Computed values

NbWS3Se, 2D form by DFT (LDA) (remark: doubtful) -> work function 6.09 eV